Computed values

We ran ωB97M-V/C-PCM//B3LYP-D4 on aqueous Si–N bond cleavage in SiF₃-NHSiH₃ (Si3N4 cluster model) by H2O with the assistance of H₃PO₄ (3 additional explicit water molecules, 1 M etchant, associative mechanism) (remark: this method missed its lab check) and found that its Gibbs energy change ΔG for forming the prereaction complex from the separated reactants at 25 °C is 23.8 kJ/mol, its relative free energy ΔG of the adduct IM1 at 25 °C (separated reactants taken as zero) is 18.7 kJ/mol, its Gibbs free energy change from the isolated reactants to the second transition state (involving 2 H transfers) at 25 °C is 53.2 kJ/mol, its free energy of intermediate 2 (an adduct) with respect to the isolated reactants at 25 °C is -12.3 kJ/mol, its Gibbs free energy of TS3 (Si-O bond formation) relative to the separated reactants at 25 °C is 3.5 kJ/mol and its Gibbs energy ΔG at 25 °C of the third intermediate (an adduct) referenced to infinitely separated reactants is -22.9 kJ/mol.
We ran r2SCAN+rVV10 on 1T-HfSe₂ monolayer, free-standing, with adjacent upper-face and lower-face Se vacancies at minimum separation and one K atom (at the saddle point for penetration through the sheet) (remark: the spin state depends on the k-mesh) and found that its Hirshfeld spin moment of K is 0.01 Bohr magnetons and its total magnetisation is 1 Bohr magnetons.
We ran r²SCAN on Al-site Cl at the [11̄0] symmetric tilt Σ3 (112) grain boundary in CsCl-type RuAl (energetically preferred site, 0.87 nm² of boundary area per solute atom) (remark: the host has moments that may be an artifact) and found that its solute-to-nearest-Ru distance for the Cl solute is 2.32 Å, its solute-to-nearest-Al distance for the Cl solute is 2.81 Å, its Cl solute charge from Bader analysis is -0.57 e and its volume of the Voronoi polyhedron around the Cl solute is 13.5 Å^3.
When a 6-atom Cu nanocluster on the clean (101̄0) face of wurtzite-type ZnO (energetically best mounded or standing shape) is calculated with r2SCAN+rVV10, the closest Cu···Cu contact within the cluster is 2.30 Å, the closest contact with a surface O atom is 1.90 Å, the overall charge state of the cluster from Bader charge analysis is 0.76 e, the ms of the cluster (Hirshfeld, net) is 0.0 Bohr magnetons and the adhesion energy relative to the free cluster frozen in its supported geometry (positive = bound) is 7.45 eV.